DFT results

ordered Sr₀.₂₅Ca₀.₇₅Si₂ [P-3m1]
functional: anisotropic Eliashberg theory in r²SCAN
superconducting temperature by anisotropic Eliashberg theory in r2SCAN: 0.0 K

C₂SiV₄ [Cmcm]
functional: anisotropic Eliashberg theory in r²SCAN
superconducting temperature by anisotropic Eliashberg theory in r2SCAN: 0.4 K

B₈Ta₃ [Fmmm]
functional: anisotropic Eliashberg theory in r²SCAN
superconducting temperature by anisotropic Eliashberg theory in r2SCAN: 0.0 K

BaPr₂Se₃ [P-3m1]
functional: anisotropic Eliashberg theory in r²SCAN
superconducting temperature by anisotropic Eliashberg theory in r2SCAN: 0.5 K

AlSn₃Sr₂ [R3m]
functional: anisotropic Eliashberg theory in r²SCAN
superconducting temperature by anisotropic Eliashberg theory in r2SCAN: 0.1 K

HfNb₅Ta₂ [P4/mmm]
functional: anisotropic Eliashberg theory in r²SCAN
superconducting temperature by anisotropic Eliashberg theory in r2SCAN: 16.8 K

AuSn₃Sr₃ [C2/m]
functional: anisotropic Eliashberg theory in r²SCAN
superconducting temperature by anisotropic Eliashberg theory in r2SCAN: 0.0 K

OZr₂ [Pnnm]
functional: anisotropic Eliashberg theory in r²SCAN
superconducting temperature by anisotropic Eliashberg theory in r2SCAN: 0.0 K

N₈NbZr₆ [Fm-3m]
functional: anisotropic Eliashberg theory in r²SCAN
superconducting temperature by anisotropic Eliashberg theory in r2SCAN: 12.3 K

C₄TaTi₂W [P2/m]
functional: anisotropic Eliashberg theory in r²SCAN
superconducting temperature by anisotropic Eliashberg theory in r2SCAN: 11.4 K

CGeMoZr [P-6m2]
functional: anisotropic Eliashberg theory in r²SCAN
superconducting temperature by anisotropic Eliashberg theory in r2SCAN: 3.2 K

ErS₂Sr [R-3m]
functional: anisotropic Eliashberg theory in r²SCAN
superconducting temperature by anisotropic Eliashberg theory in r2SCAN: 0.0 K

scandium monocarbide (ScC) [P-62m]
functional: anisotropic Eliashberg theory in r²SCAN
superconducting temperature by anisotropic Eliashberg theory in r2SCAN: 0.5 K

C₆Mo₂ScTi₃ [R-3m]
functional: anisotropic Eliashberg theory in r²SCAN
superconducting temperature by anisotropic Eliashberg theory in r2SCAN: 29.4 K

Ge₃Tc₄Zr [Im-3m]
functional: anisotropic Eliashberg theory in r²SCAN
superconducting temperature by anisotropic Eliashberg theory in r2SCAN: 1.1 K

Pr4As3 [I-43d]
functional: anisotropic Eliashberg theory in r²SCAN
superconducting temperature by anisotropic Eliashberg theory in r2SCAN: 6.3 K

BaBi₃Ca₂ [P-62m]
functional: anisotropic Eliashberg theory in r²SCAN
superconducting temperature by anisotropic Eliashberg theory in r2SCAN: 0.0 K

Hf₂Pt₃Zr₃ [P6₃/mcm]
functional: anisotropic Eliashberg theory in r²SCAN
superconducting temperature by anisotropic Eliashberg theory in r2SCAN: 4.0 K

C₄Sc₃Tc [Immm]
functional: anisotropic Eliashberg theory in r²SCAN
superconducting temperature by anisotropic Eliashberg theory in r2SCAN: 1.2 K

Al₃CuSr [I4mm]
functional: anisotropic Eliashberg theory in r²SCAN
superconducting temperature by anisotropic Eliashberg theory in r2SCAN: 0.0 K

Ti4SiN3 [R-3m]
functional: anisotropic Eliashberg theory in r²SCAN
superconducting temperature by anisotropic Eliashberg theory in r2SCAN: 3.9 K

Ni3PtSi4 [P21/m]
functional: anisotropic Eliashberg theory in r²SCAN
superconducting temperature by anisotropic Eliashberg theory in r2SCAN: 0.0 K

C₂SeTi₃ [P-3m1]
functional: anisotropic Eliashberg theory in r²SCAN
superconducting temperature by anisotropic Eliashberg theory in r2SCAN: 0.0 K

Zr6N5 [R-3m]
functional: anisotropic Eliashberg theory in r²SCAN
superconducting temperature by anisotropic Eliashberg theory in r2SCAN: 5.1 K

GeNbZr [I4/mmm]
functional: anisotropic Eliashberg theory in r²SCAN
superconducting temperature by anisotropic Eliashberg theory in r2SCAN: 0.2 K

Zr5N4 [Cmmm]
functional: anisotropic Eliashberg theory in r²SCAN
superconducting temperature by anisotropic Eliashberg theory in r2SCAN: 15.9 K

NiPd3Si4 [P21/m]
functional: anisotropic Eliashberg theory in r²SCAN
superconducting temperature by anisotropic Eliashberg theory in r2SCAN: 0.2 K

C₆Mo₂NbTi₃ [C2/m]
functional: anisotropic Eliashberg theory in r²SCAN
superconducting temperature by anisotropic Eliashberg theory in r2SCAN: 13.6 K

NaPd₂Te₃ [R3m]
functional: anisotropic Eliashberg theory in r²SCAN
superconducting temperature by anisotropic Eliashberg theory in r2SCAN: 2.3 K

Al₂Sc [P6₃/mmc]
functional: anisotropic Eliashberg theory in r²SCAN
superconducting temperature by anisotropic Eliashberg theory in r2SCAN: 0.0 K
expt.: Al2Sc (C15 (Cu2Mg type), Fd-3m): superconducting temperature 1.02 K

RaAu [Pnma]
functional: anisotropic Eliashberg theory in r²SCAN
superconducting temperature by anisotropic Eliashberg theory in r2SCAN: 0.0 K

N₆YZr₅ [C2/m]
functional: anisotropic Eliashberg theory in r²SCAN
superconducting temperature by anisotropic Eliashberg theory in r2SCAN: 9.6 K